Calculated properties

Compound; Symmetry; Functional; Result
OsTc2C; P63/mmc; r2SCAN meta-GGA; mean atomic volume 12 Å3/atom
Rb2SeI2Br4; I4/m; HSE06 hybrid DFT; "calculated lowest direct bandgap 2.23 eV; calculated band gap with SOC 1.77 eV"